Calculated properties

When an unsupported (110) nanosheet comprising 2 cationic layers of t-ZrO2 (P42/nmc) (indexed using lattice constants 3.6 × 3.6 × 5.2 Å, uncoated, variable-cell relaxation in plane, as-cut area basis) is calculated with r²SCAN+rVV10 (remark: this method missed its lab check; the film left that phase as it relaxed, and what it became depends on the search), the interlayer relaxation between cation layers 1 and 2 relative to the bulk (numbered from the surface, averaged over both faces) is -5.1 %. We ran r²SCAN+rVV10 on a free-standing (0001) film of 4 cation layers cut from hexagonal (P-3m1) La2O3 (indexed on a 3.9 × 3.9 × 6.1 Å cell, at -2% biaxial strain, bare) (remark: this method missed its lab check) and found that its interlayer relaxation between cation layers 1 and 2 relative to the bulk (numbered from the surface, averaged over both faces) is 0.1 % and its interlayer relaxation between cation layers 2 and 3 relative to the bulk (numbered from the surface, averaged over both faces) is 0.0 %. We ran r²SCAN+rVV10 on a freestanding GaN thin film with (0001) orientation and 6 cation layers derived from the wurtzite structure (P63mc) (adsorption of NH2⁻ at the positive polar face and H⁺ at the opposite face, each at an areal density of 1 per 35 Å², 2×2 cell) (remark: not checked against measurements; without spin, though a triplet is lower in r2SCAN+rVV10; it may have no barrier to the lower form; only metastable) and found that its expansion (+) or contraction (−) of the 1–2 cation layer spacing relative to bulk (numbering starts at the face the polarization points toward) is 0.2 %, its expansion (+) or contraction (−) of the 2–3 cation layer spacing relative to bulk (numbering starts at the face the polarization points toward) is -0.3 %, its expansion (+) or contraction (−) of the 3–4 cation layer spacing relative to bulk (numbering starts at the face the polarization points toward) is -0.5 %, its expansion (+) or contraction (−) of the 4–5 cation layer spacing relative to bulk (numbering starts at the face the polarization points toward) is -0.3 % and its expansion (+) or contraction (−) of the 5–6 cation layer spacing relative to bulk (numbering starts at the face the polarization points toward) is 0.2 %. We ran r²SCAN+rVV10 on an m-Hf0.5Zr0.5O2 (010) slab in vacuum (P21/c, 6 cation layers) (plane-by-plane Hf/Zr alternation, 1 × (3 O exchanged for 2 N) per surface, cell area 27 Å²) (remark: not checked against measurements) and found that its interlayer relaxation between cation layers 1 and 2 relative to the bulk (numbered from the surface with the higher vacuum level) is -17.1 %, its interlayer relaxation between cation layers 2 and 3 relative to the bulk (numbered from the surface with the higher vacuum level) is 0.5 % and its interlayer relaxation between cation layers 3 and 4 relative to the bulk (numbered from the surface with the higher vacuum level) is -0.2 %.